First-principles data

We ran one-shot HSE06 on r²SCAN+rVV10 orbitals and geometries on an isolated slab with 8 metal-atom layers built from bulk ferroelectric Pca21 Hf0.5Zr0.5O2 in the (101) orientation (polar axis along c, alternating Hf and Zr planes, 3 H2O adsorbed on each surface and 1 H⁺ transferred from the positive to the negative surface per 37 Å² cell) (remark: not checked against measurements) and found that its γ_surf (mean of both faces, relative to the crystal and free H2O at 0 K) is -0.03 J m-2. When an unsupported (001) nanosheet of 5 cation layers taken from the θ polymorph of Al2O3 (C2/m) (indices defined for lattice constants 11.8, 2.9, 5.6 Å, nothing adsorbed) is calculated with r²SCAN on r²SCAN+rVV10 geometries (remark: not checked against measurements), the γ_surf (mean of both faces) is 1.92 J m-2 and the magnitude of the vacuum-level step across the film is 1.78 eV. Experiment gives Pt (Fm-3m) a mean surface energy of 2.28 J/m² (solid at melting point). We ran r²SCAN+rVV10 on rescaled PBEsol geometries on the Pt(7 0 1) surface (Fm-3m) (miscut from (100), without reconstruction) (remark: not checked against measurements) and found that its γ_surf is 2.45 J m-2. We ran r²SCAN+rVV10 on a free-standing (110) film of 4 cation layers cut from α-PbO2-type (Pbcn) TiO2 (indexed on a 4.5 × 5.5 × 4.9 Å cell, with 2 H2O taken up on each face per 35 Å² cell) (remark: this method missed its lab check) and found that its γ_surf (mean of both faces, relative to the crystal and free H2O at 0 K) is -0.06 J m-2 and its mean H2O uptake energy per molecule, relative to the adsorbate-free film (negative if downhill) is -1.582 eV. When a free-standing (-111) film of 6 cation layers cut from monoclinic (P21/c) HfO2 (with 2 H2O taken up on each face per 44 Å² cell) is calculated with r²SCAN on r²SCAN+rVV10 geometries (remark: the same calculation in r2SCAN+rVV10 missed its lab check), the γ_surf (mean of both faces, relative to the crystal and free H2O at 0 K) is 0.22 J m-2 and the mean H2O uptake energy per molecule, relative to the adsorbate-free film (negative if downhill) is -1.415 eV.